DFT results

ZrAs2 (Pnma), (210) surface by r²SCAN → work function Φ 4.45 eV
La$_3$Mg$_4$Sn$_4$ (No. 71) by r²SCAN → magnetic moment per atom 0.06 μB/atom
CaNbB$_4$ (No. 191), nitrogen in an interstitial position (N$_{i}$) by r²SCAN → relaxation volume of one N interstitial 10.4 Å3, net cell magnetic moment change ΔM for one added N atom 0.00 μB
Ag$_2$HgGeSe$_2$S$_2$(1 0 0) (No. 5) by r²SCAN → surface energy σ 0.25 J m-2
ScMoN (P4/nmm) by r²SCAN → magnetic moment per atom 0.00 μB/atom
CdSnF6 (R-3), (01-12) surface by DD-RSH-CAM, as a correction to r²SCAN+rVV10 → DD-RSH-CAM ionization potential 14.39 eV, E$_{vac}$ − E$_{CBM}$ (DD-RSH-CAM) 4.17 eV
Hf$_4$ON (No. 10) by r²SCAN+rVV10 → shear modulus μ 118 GPa, modulus of elasticity 295 GPa
Nb2Au3 (I4/mmm) by r²SCAN+rVV10 → bulk modulus 189 GPa